{"formula": "Li3Ni4SbO8", "sg": "C2/m", "xc": "r2SCAN+U", "density [g/cm³]": 5.60, "energy above competing phases [meV/atom]": 38}
{"formula": "Li15Nb16O48", "sg": "R3", "xc": "r²SCAN", "density [g/cm³]": 4.62, "energy above competing phases [meV/atom]": 24, "cohesive energy [eV/atom]": 6.09, "states at Fermi level [per eV per atom]": 0.21}
{"formula": "Sc₂N", "sg": "P3̄m1, trigonal", "xc": "r²SCAN", "density [g/cm³]": 3.57, "energy above competing phases [meV/atom]": 50, "cohesive energy [eV/atom]": 5.70, "states at Fermi level [per eV per atom]": 0.44}
{"formula": "V5Ge3", "sg": "I4/mcm", "xc": "r²SCAN", "density [g/cm³]": 7.08, "energy above competing phases [meV/atom]": -34, "cohesive energy [eV/atom]": 4.80, "states at Fermi level [per eV per atom]": 0.34}
{"formula": "MgCd2ZnSe4", "sg": "I-4", "xc": "r2SCAN+rVV10", "density [g/cm³]": 5.00, "energy above competing phases [meV/atom]": 12, "cohesive energy [eV/atom]": 3.05}
{"formula": "SnCdF₆", "sg": "R3̄, rhombohedral", "xc": "r2SCAN+rVV10", "density [g/cm³]": 5.06, "energy above competing phases [meV/atom]": -58, "cohesive energy [eV/atom]": 3.94}
{"formula": "KAu4Sn2", "sg": "I-4c2", "xc": "r²SCAN", "density [g/cm³]": 10.68, "energy above competing phases [meV/atom]": 23, "cohesive energy [eV/atom]": 3.24, "states at Fermi level [per eV per atom]": 0.30}
{"formula": "Cd(C₄H₄N₂)(SCN)₂", "sg": "P2₁/m, monoclinic", "xc": "r2SCAN+D4", "density [g/cm³]": 2.19, "energy above competing phases [meV/atom]": 253}
{"formula": "SnGaLiSe₄", "sg": "I4̄, tetragonal", "xc": "r2SCAN+rVV10", "density [g/cm³]": 4.65, "energy above competing phases [meV/atom]": 25, "cohesive energy [eV/atom]": 3.46}
{"formula": "BiY₂O₂", "sg": "I4/mmm, tetragonal", "xc": "r2SCAN+rVV10", "density [g/cm³]": 6.97, "energy above competing phases [meV/atom]": -67, "cohesive energy [eV/atom]": 6.36, "states at Fermi level [per eV per atom]": 0.12}
{"formula": "Tl3GeTe3", "sg": "P-1", "xc": "r2SCAN+rVV10", "density [g/cm³]": 7.45, "energy above competing phases [meV/atom]": -15, "cohesive energy [eV/atom]": 2.93, "lab value": "density = 7.68 g/cm³ (triclinic, X-ray density)"}
{"formula": "In₅Te", "sg": "Cm, monoclinic", "xc": "r²SCAN", "density [g/cm³]": 6.65, "cohesive energy [eV/atom]": 2.47, "states at Fermi level [per eV per atom]": 0.41}